formula & symmetry & system & experimental value & method & result \\
\hline
GaBNP & P3m1 & - & - & GGA-PBE & calculated density 4.332 g/cm³; mean nearest-neighbour (NN) spacing 1.786 Å; cell parameter a 3.209 Å; length of lattice vector c 5.394 Å; avg. NN distance at the Ga site (3 neighbors) 1.984 Å \\
As$_{7}$GaIn$_{6}$ & R3m & - & - & PET-MAD-S 1.6 (machine-learned potential) & C44 22.33 GPa; Voigt-Reuss-Hill Poisson ratio ν$_{VRH}$ 0.302; hardness (Vickers, empirical estimate) 3.874 GPa; v$_{L}$ (polycrystal) 4.054 km/s; S-wave velocity of the polycrystalline material 2.158 km/s; Debye temperature from elastic constants 237.5 K \\
MoSi2-type Au2Al & I4/mmm & - & - & PBE+D3(BJ) & V/N 16 Å3/atom \\
BaSrTi$_{2}$O$_{6}$ (BST50) & Pm & under uniaxial strain of -3% in the [100] direction & - & PET-OMAD-S (machine-learned potential) & strain energy E$_{s}$ 4.619 meV per atom; σ (uniaxial, tension positive) -5.098 GPa \\
alpha-quartz silica & - & +1% biaxial strain parallel to (0001) & - & GGA-PBE & strain energy E$_{s}$ 0.682 meV per atom; mean biaxial stress (tension positive) 0.821 GPa \\
W2Ti2Si3Ge & Pm & - & - & GGA-PBEsol & formation energy from the elements -0.3 eV/atom \\
Cd4HgTe5 & Imm2 & +1.5% uniaxial strain along [100] & - & Stillinger-Weber (force field) & V/N 34 Å3/atom \\
Li2TaNbO6 & R-3 & - & - & DFT-LDA & cell parameter a 5.108 Å; length of lattice vector c 13.66 Å; calculated density 6.194 g/cm³; mean nearest-neighbour (NN) spacing 1.956 Å \\
wurtzite aluminum phosphide & - & P = 2 GPa & AlP (cubic, F-43m) at ambient pressure: smallest direct gap = 3.6 eV (4.2 K, at Γ point) & GW (G₀W₀@PBE) & calculated smallest valence-to-conduction band gap at the same k-point 3.388 eV \\
Ir$_{2}$S$_{7}$Sr$_{3}$ & C2/m & - & - & PET-OMat-S (machine-learned potential) & V/N 22 Å3/atom \\
Al$_{2}$CoRu & Fm-3m & under uniaxial strain of -2.4% in the [111] direction & - & GGA-PBEsol & N(E) within ~0.2 eV of E$_{F}$ 0.508 states/eV per atom; Fermi-surface average of v$_{F}$ 4.683 10⁵ m/s; strain energy E$_{s}$ 7.914 meV per atom; σ (uniaxial, tension positive) -8.804 GPa \\
Li$_{7}$O$_{6}$Ta & R3 & under uniaxial strain of -1% in the [0001] direction & - & MACE-MPA-0 (machine-learned potential) & V/N 10 Å3/atom \\
PtSiTi & Pnma & +1.2% biaxial strain parallel to (100) & - & GGA-PBE & V/N 15 Å3/atom \\
CaPd$_{5}$ & P6/mmm & +1.6% biaxial strain parallel to (0001) & - & GGA-PBEsol & wavenumber of the lowest-lying optical phonon at the Brillouin zone centre (negative if imaginary) 54.12 cm^-1 \\
SSb$_{2}$Te$_{2}$ & Cm & - & - & r2SCAN+D3(BJ) & d$_{min}$(Sb–first shell) 2.462 Å; largest Sb–ligand distance in the first coordination shell 3.222 Å \\
B$_{2}$C$_{3}$O$_{3}$Zn$_{6}$ & Pmm2 & P = 6 GPa & - & GGA-PBE & calculated band gap 0.0 eV \\